Simulation summary

Compound & System & Method & Remark & Result \\
\hline
C adatom on the Si-terminated TaSi$_2$(10$\bar{1}$2) surface & lowest-energy site at a coverage of 1.0 C/nm² & r2SCAN+rVV10 on rescaled rev-vdW-DF2 geometries & the same calculation in rev-vdW-DF2 missed its lab check on pure metals & adsorption energy E$_{ads}$ of C referenced to CH$_4$(g) − 2 H$_2$(g) (negative when exothermic) 2.09 eV \\
AlCl3 adsorbed on OH-terminated 4H-SiC(0001), with one OH on each top Si atom & molecular adsorption, coverage 1.02 nm⁻² & HSE06-D3//r2SCAN+rVV10 & not checked against measurements; an idealized termination & E(adsorbate/surface) − E(surface) − ½E(Al$_2$Cl$_6$) -1.13 eV \\
trimethylaluminum (TMA) adsorbed on clean Ti(0001) & molecularly adsorbed at 0.84 per nm² & vdW-DF2 & the same calculation in r2SCAN+rVV10 missed its lab check; at best metastable, as a reacted form is lower in r2SCAN+rVV10 & adsorption energy referenced to ½ (AlMe3)2 -0.78 eV \\
clean AlAs(110) & reaction As2(g) → As2* (adsorption of a growth species), 1.36 nm² cell & rev-vdW-DF2//r2SCAN+rVV10 & not checked against measurements & adsorption energy (negative values indicate binding) -1.37 eV \\
AlMe2Cl adsorbed on bare bixbyite Y2O3(111) & coverage 0.52 per nm², intact & rev-vdW-DF2//r2SCAN+rVV10 & not checked against measurements; partly dissociated, with a bond stretched by over 18% & E$_{ads}$ (vs. ½ [AlMe2Cl]2) -2.60 eV \\
AlMe2Cl adsorbed on hydroxylated monoclinic ZrO2(001), with 7.5 bridging OH per nm² & coverage 0.93 per nm², intact & ωB97M-V//r2SCAN+rVV10 & not checked against measurements & E$_{ads}$ (vs. ½ [AlMe2Cl]2) -1.58 eV \\
O_ad on the (111) face of Pt & lowest-energy site at a coverage of 2.1 O/nm² & BEEF-vdW on rescaled rev-vdW-DF2 geometries & the same calculation in rev-vdW-DF2 missed its lab check on pure metals & adsorption energy of O relative to H$_2$O(g) − H$_2$(g) (negative = exothermic) 1.26 eV \\
AlMe3 adsorbed on a free monolayer of MoS2 & molecularly adsorbed at 0.72 per nm² & rev-vdW-DF2//r2SCAN+rVV10 & not checked against measurements & adsorption energy referenced to ½ (AlMe3)2 -0.07 eV \\